Within HSE06 on r²SCAN geometries, an O atom (bonded to 3 Ga; 2.78 Å from the defect) at an O vacancy with two H 4.2 and 7.2 Å away (charge +2; as one H on metal and a hydroxyl; the missing O was bonded to 3 Ga; the metals nearest to the vacant site are Ga at 1.9 Å, Ga at 2.2 Å, Ga at 2.3 Å, Ga at 3.0 Å and Ga at 3.0 Å) in amorphous indium gallium oxide with an atomic In:Ga ratio of 1:5 (remark: such values missed their lab check; a learned potential made the glass) is found to have a quadrupole coupling C_Q of ¹⁷O of 7.07 MHz.

Within HISS, interstitial hydrogen close to the interface of amorphous Al2O3 with the (001) face of In2O3 in the bixbyite structure (2.3 Å into the bixbyite In2O3 from interface 1, bonded to 1 O at charge +1, bonded to 2 In at charge -1, Fermi level at the VBM of bixbyite In2O3, against H2 molecules) (remark: one site in one model; its depth differs with its charge; not checked against measurements) is found to have a formation energy (charge -1) of 4.81 eV.

Within r²SCAN, an unsupported nanowire of diameter 0.82 nm with its axis along [0001], made of vanadium disilicide (VSi2) (space group P6222) (wire stoichiometry V9Si18, 27 atoms in the 1D unit cell) (remark: magnetic here, unlike the bulk, perhaps spuriously) is found to have a mean change in bond length on relaxing from the ideal cut of -0.6 % and a largest distance between nuclei across the wire of 7.4 Å.

The recoil ejection of Al from the surface of initially bare Al(110), then modified (added Cl: 4.4 per nm²) (kick along the outward normal to the Al atom, which has 7 Al-Al and 2 Al-Cl bonds to the surface and lies 2.12 Å below the highest atom, 0.90 nm² cell at 0 K, one trajectory after a recoil of 10.26 eV) was studied in r²SCAN molecular dynamics, where its force pulling the Al back (at 6.36 fs) equals 3.56 eV/Å, its force pulling the Al back (at 13.4 fs) equals 7.81 eV/Å, its force pulling the Al back (at 21.08 fs) equals 5.63 eV/Å, its force pulling the Al back (at 34.41 fs) equals 1.22 eV/Å, its force pulling the Al back (at 50.57 fs) equals 0.25 eV/Å and its force pulling the Al back (at 68.32 fs) equals 0.06 eV/Å.

A C atom (bonded to 2 H and 2 C; one of 2 alike) of intact adsorbed (benzene)(1,3-cyclohexadiene)ruthenium on bare Co(0001) (coverage 1.19 per nm²) was studied in RPBE ΔSCF on r²SCAN+rVV10 geometries (remark: its lab check passed, but had no case like this; partly dissociated, with a bond stretched by over 18%; the hole is probably overscreened in this small cell; a charge-transfer final state, so the main line may lie higher), where its core-level C 1s binding energy (from the Fermi level, calibrated to one measured line) equals 284.83 eV.

An added F atom (bonded to 1 Ga at 1.93 Å and 1 Zn at 2.11 Å with an angle of 117°; 2.6 Å into the amorphous InGaZnO4 from the interface) at Sn on Ga's site with added F (charge 0; 2.8 Å into the amorphous InGaZnO4 from the interface) in a stack of non-crystalline Al2O3 layer over a non-crystalline InGaZnO4 underlayer was studied in PBEsol ΔSCF on HSE06 geometries (remark: atoms' shifts narrowly missed their lab check; one small model of the interface; includes a wider rearrangement of the stack), where its core-level F 1s binding energy (from the valence band maximum of amorphous InGaZnO4, calibrated to one measured line) equals 682.50 eV.

CuPd (space group Pm-3m) (in tension along [100], other stresses relaxed) was studied in RPBE (remark: not checked against measurements; so low a stress is rough, and there may be a later peak; in r2SCAN an instability sets in before the peak), where its engineering tensile strain at the peak stress equals 7.5 %.

Within r²SCAN, an O atom (bonded to 1 In and 2 Ga; 3.75 Å from the defect) at an O vacancy holding two H (charge 0; as two H on metals; the missing O was bonded to 1 In and 2 Ga; nearest metals Ga at 2.1 Å, In at 2.1 Å, Ga at 2.4 Å, Ga at 3.2 Å and In at 3.7 Å) in In-Ga-Zn oxide (amorphous, 3:2:1 metal atomic ratio) (remark: such values missed their lab check; a learned potential made the glass) is found to have a quadrupole coupling C_Q of ¹⁷O of 5.94 MHz and a field-gradient asymmetry η of 0.11.

Tellurium on the antimony sublattice at the Sb-core 90° Shockley partial dislocation in gallium(III) antimonide (GaSb) (space group F-43m) (Burgers vector 1/6⟨112⟩, line along ⟨110⟩, glide plane (111), core structure: glide set, with the double-period reconstruction, one defect per 17.3 Å of line) was studied in HSE06 on r²SCAN geometries (remark: the same calculation in r2SCAN missed its lab check in Si; includes the potential of a charged line, which depends on the cell; an electronic state is unsure), where its binding energy to the dislocation (positive if they attract, Fermi level 0.1 eV above the valence band) equals -0.06 eV and its binding energy to the dislocation (positive if they attract, Fermi level 0.58 eV above the valence band) equals 1.03 eV.

Within HSE06, polar orthorhombic (Pca21) HfO2 with Al on 6.25% of the cation sites and H on 3.12% of the anion sites (stress-free, one quasi-random Hf30Al2O62H2 cell) (remark: not checked against measurements) is found to have a Hill bulk modulus of 205 GPa and a Hill shear modulus of 107 GPa.

the dissociation of adsorbed HCOOH into adsorbed COOH and H on Br-precovered Mo(321) (6.3 Br atoms per nm²) (slab area 1.11 × 10⁻¹⁴ cm² per cell) was studied in rev-vdW-DF2, where its C-H distance in the transition state (breaking bond) equals 1.28 Å, its magnitude of the transition state's imaginary frequency (rigid slab) equals 50 cm-1, its net Bader charge on the adsorbate in the transition state equals -0.75 e and its zero-point correction to the forward barrier equals -0.06 eV.

gaseous MoOFCl (name: chlorofluorooxomolybdenum) was studied in binary-encounter-Bethe (BEB) theory on G0W0 levels//ωB97X-D3(BJ) (remark: not checked against measurements), where its peak total electron-impact ionization cross section equals 10.4 Å² and its electron energy at the peak of the ionization cross section equals 86 eV.

Within dielectric-dependent r²SCAN hybrid on r²SCAN geometries, Ga_Al substitutional defect at a 90° Shockley partial with Sb core in aluminium antimonide (AlSb) (space group F-43m) (Burgers vector 1/6⟨112⟩, line along ⟨110⟩, glide plane (111), core structure: glide set, with the double-period reconstruction, one defect per 17.5 Å of line) (remark: the same calculation in r2SCAN missed its lab check in Si) is found to have a binding energy to the dislocation (positive if they attract, charge 0) of 0.04 eV.

F_i at the 1/2⟨110⟩ 60° dislocation in platinum (Pt) (space group Fm-3m) (Burgers vector b = 1/2⟨110⟩, ξ = ⟨110⟩, glide on (111), linear defect density of 1 per 8.3 Å) was studied in r²SCAN on PBEsol geometries (remark: this method missed its lab check in other metals), where its binding energy to the dislocation (positive if they attract) equals 2.69 eV.

A B atom (in B2H5; bonded to 3 H and B, and to N of the surface; B-B 1.85 Å, B-surface N 1.59 Å) of reacted B2H6 (split into B2H5 (on N and Si) and H (on Si)) on bare β-Si3N4(0001) (coverage 0.67 per nm²) was studied in r²SCAN ΔSCF on r²SCAN+rVV10 geometries (remark: not checked against measurements; the surface is metastable, as it has a lower form; other products may be lower), where its core-level B 1s binding-energy shift (relative to B bonded to 4 H and B in gaseous B2H6) equals -1.19 eV, its initial-state part of the B 1s shift (relative to B bonded to 4 H and B in gaseous B2H6) equals 0.59 eV and its final-state (screening) part of the B 1s shift (relative to B bonded to 4 H and B in gaseous B2H6) equals -1.78 eV.

Within TASK on r²SCAN geometries, Sn-doped cubic BN (F-43m) with 6.25% of the B sites substituted (5.3×10²¹ cm⁻³) (neutral dopants on a regular lattice, r2SCAN cell of the dopant-free crystal, SOC off) (remark: not checked against measurements) is found to have a Fermi level above the conduction band edge (undoped host with as many electrons in rigid bands) of 1.193 eV and a density of states at the Fermi level (undoped host with as many electrons in rigid bands) of 7.5e+21 per eV per cm³.

Within PBEsol ΔSCF on r²SCAN+rVV10 geometries, an O atom (in C5HF6O2; bonded to C, and to Ti of the surface; one of 2 alike) of reacted hexafluoroacetylacetone (enol) (split into C5HF6O2 (on Ti) and H (on O)) on clean (110) face of TiO2 in the rutile structure (adsorbed at an areal density of 0.87/nm²) (remark: not checked against measurements; other products may be lower) is found to have a core-level O 1s binding-energy shift (relative to O bonded to C in gaseous Hhfac) of -1.21 eV.

the reaction CuCl* → Cu* + Cl* on Al-terminated θ-CuAl2(001) precovered with 6.2 C2H5 per nm² (1.46 nm² cell) was studied in r²SCAN+rVV10//rev-vdW-DF2 (remark: this method puts whole depositions too far uphill; the surface itself rearranges; the layer rearranges into a lower form than its reference; an adsorbed atom has sunk below the surface; the layer has a lower arrangement that the search missed), where its reaction energy (each species adsorbed separately) equals -0.94 eV.

Within RPBE//rev-vdW-DF2, the reaction HCOOH* → HCO* + OH* on Rh(211) precovered with 1.7 hfac per nm² (1.78 nm² cell, hfac: hexafluoroacetylacetonate) (remark: the layer has a lower arrangement that the search missed; the search may have missed a lower arrangement of the layer; the clean surface's cell may differ in width) is found to have an energy of the transition state less that on the clean surface, both relative to the gas of 0.15 eV.

Within transition-state theory with Eckart tunneling on ωB97M-V//ωB97X-D3(BJ), the gas-phase protolysis SiF4 + HBr → SiBrF3 + HF (remark: this method missed its lab check on rates) is found to have a log10 of the reaction probability per collision (100 °C, high-pressure limit) of -25.5, a log10 of the reaction probability per collision (200 °C, high-pressure limit) of -20.8, a log10 of the reaction probability per collision (300 °C, high-pressure limit) of -17.7 and a log10 of the reaction probability per collision (400 °C, high-pressure limit) of -15.4.

Within HSE06 on r²SCAN geometries, an O atom (bonded to 5 In; to 4 In without the defect; 3.98 Å from the defect) at an O vacancy (charge 0; the missing O was bonded to 2 In and 1 Zn; nearest metals Zn at 1.7 Å, In at 2.1 Å, In at 2.5 Å, Zn at 2.7 Å and In at 3.0 Å) in amorphous In-Zn oxide (In:Zn = 5:1) (remark: such values missed their lab check; a learned potential made the glass; it may ionize in a larger cell) is found to have a quadrupole coupling C_Q of ¹⁷O of -3.13 MHz.

Sb incorporated on the Hf sublattice in hafnium(IV) silicate (HfSiO4) (space group I41/amd) (spin state with total moment 0 μB for defect charge +1 and 1 μB for defect charge 0) was studied in HSE06 (remark: one charge is never the lowest (negative U); such barriers missed their lab check, and real ones can be far lower), where its Marcus capture barrier (electron capture at charge +1) equals 1.29 eV, its classical capture barrier from the configuration-coordinate curves (hole capture at charge 0) equals 0.98 eV and its Marcus capture barrier (hole capture at charge 0) equals 0.70 eV.

the elementary step AlI3* → AlI2* + I* on the I-precovered (6.4 per nm²) Al-terminated Al3Ti(110) surface (slab area 1.4 × 10⁻¹⁴ cm² per cell) was studied in harmonic transition-state theory on optB88-vdW//rev-vdW-DF2 (remark: the same calculation in rev-vdW-DF2 missed its lab check on clean surfaces' barriers; the layer has a lower arrangement that the search missed; the surface itself rearranges; the layer rearranges into a higher form than its reference, and a lower one may exist; only an estimate, as no saddle converged; may be too fast, as any rise to the separated fragments isn't counted), where its log10 of the reaction probability per collision from the gas (300 °C, if the layer doesn't block it) equals -18.1.

Within r²SCAN, a Zn atom (bonded to 4 O at 1.96 to 2.02 Å) in amorphous indium zinc oxide with an atomic In:Zn ratio of 1:2 (quenched structure 3, no defects) (remark: such values missed their lab check; a learned potential made the glass; the sign means little, as η is near 1) is found to have a quadrupole coupling C_Q of ⁶⁷Zn of 11.3 MHz and a field-gradient asymmetry η of 0.90.

A S–Ta defect pair (S_{O}–Ta_{Hf}) in monoclinic hafnium(IV) oxide (space group P21/c) (charge -1, spin 1, on the O site with 3 Hf at a mean 2.08 Å, about C1 symmetry, nucleus: Ta with 6 O at 2.14 to 2.24 Å and 1 S at 2.33 Å, part of the defect and with the most spin) was studied in HSE06, where its net spin on the atom (in its Voronoi cell) equals 1.249 electrons, its net s spin on the atom (in its PAW sphere) equals 0.140 electrons, its net p spin on the atom (in its PAW sphere) equals 0.003 electrons, its net d spin on the atom (in its PAW sphere) equals 1.183 electrons and its net f spin on the atom (in its PAW sphere) equals 0.001 electrons.

Within G0W0@ωB97X-D3(BJ)//ωB97X-D3(BJ), gaseous Ti(OMe)4(AsH3) (name: (arsine)tetramethoxotitanium) (remark: not checked against measurements) is found to have a binding energy of occupied level 1 (counted from the highest, with levels of like energy grouped) of 9.8 eV, a binding energy of occupied level 2 (counted from the highest, with levels of like energy grouped) of 10.1 eV, a binding energy of occupied level 3 (counted from the highest, with levels of like energy grouped) of 10.2 eV, a binding energy of occupied level 4 (counted from the highest, with levels of like energy grouped) of 10.8 eV, a binding energy of occupied level 5 (counted from the highest, with levels of like energy grouped) of 11.3 eV and a binding energy of occupied level 6 (counted from the highest, with levels of like energy grouped) of 12.8 eV.

An N atom (in C6H18HfN3; bonded to 2 C and Hf) of the adsorbed product of the step Hf(NMe2)4 → Hf(NMe2)3* + NMe2* on clean β-Ga2O3(010) surface (adsorbed at an areal density of 0.73/nm²) was studied in HSE06 ΔSCF on r²SCAN+rVV10 geometries (remark: its lab check passed, but had no case like this; the surface is metastable, as it has a lower form; the product may have lower forms), where its core-level N 1s binding energy (from the vacuum level of the adsorbate-free surface, calibrated to one measured line) equals 403.93 eV.

the antipolar Pbca phase of Hf0.75Zr0.25O2 with La substituted on 6.25% of the cation sites and 1.56% of the O sites vacant for charge compensation (unstressed, disorder represented by a single Hf23Zr7La2O63 quasirandom cell) was studied in r²SCAN+rVV10 (remark: not checked against measurements), where its shortest edge of the pseudocubic cell equals 5.029 Å, its middle edge of the pseudocubic cell equals 5.100 Å and its longest edge of the pseudocubic cell equals 5.260 Å.

the gas-phase dissociative electron attachment e⁻ + Nb(vinyl)Cl4 → Nb(vinyl)Cl3 + Cl⁻ was studied in CCSD(T)//ωB97X-D3(BJ) (remark: not checked against measurements; some of this molecule's thresholds have a large triples correction), where its thermochemical threshold energy at 0 K equals -0.39 eV.

Within harmonic transition-state theory on rev-vdW-DF2, the reaction MoI4* + SiI3* → MoI3* + SiI4* on Mo/Si-terminated tetragonal MoSi2(110) (remark: this method missed its lab check on barriers; close to its periodic image, so may depend on the cell's size; no saddle was found on the path) is found to have a log10 of the forward rate constant in s⁻¹ (200 °C, per site at unit coverages) of 0.9, a log10 of the forward rate constant in s⁻¹ (300 °C, per site at unit coverages) of 3.2, a log10 of the forward rate constant in s⁻¹ (400 °C, per site at unit coverages) of 4.7 and a log10 of the backward rate constant in s⁻¹ (300 °C, per site at unit coverages) of 13.1.

Nb on B's site in cubic BAs (space group F-43m) was studied in DD-RSH-CAM, where its zero phonon line (electron capture at charge +1) equals 1.12 eV.

Within HSE06, a N–F defect pair (N_{O}–F_{i}) in α-quartz silicon(IV) oxide (space group P3221) (spin state with total moment 1 μB for defect charge -1 and 0 μB for defect charge -2) (remark: it has rearranged away from the named sites; the pair isn't bound at some charges; such values missed their lab check) is found to have a relaxation energy (charge -1, from the geometry of charge -2) of 1.61 eV and a relaxation energy (charge -2, from the geometry of charge -1) of 2.43 eV.